Computed values

When (Ca, Zr) co-substituted perovskite SrTiO$_{3}$ (6 Ca on Sr sites and 6 Zr on Ti sites per 8 formula units) (single quasirandom supercell with P1 symmetry at zero stress, pseudocubic axes a, b, c from shortest to longest) is calculated with PBEsol on r2SCAN+rVV10 geometries (remark: not checked against measurements), the mean Born dynamical charge of oxygen in the a direction is -2.79 e, the ⟨Z*$_{bb}$⟩ of O is -2.82 e and the site-averaged BEC of O along c is -2.75 e.

When perovskite CaTiO$_{3}$ with 1 Bi and 1 K co-substituted on the Ca site in 8 formula units (most favourable arrangement found, vanishing stress tensor, Pmm2, pseudocubic setting with a ≤ b ≤ c) is calculated with PBEsol on r2SCAN+rVV10 geometries (remark: not checked against measurements; functionals give different space groups), the mean Born dynamical charge of oxygen in the a direction is -3.09 e, the ⟨Z*$_{bb}$⟩ of O is -2.99 e and the site-averaged BEC of O along c is -2.74 e.